Computed values

1. tetragonal Pd4Si (space group P4/nmm, no. 129): GAM (remark: doubtful: it includes the strain energy of another functional's geometry) energy of formation -0.4 eV/atom
2. triclinic BaAu2SiS3Se (space group P1, no. 1), P1 ordering, 40% unlike pairs: DFT (r2SCAN) energy of formation -1.0 eV/atom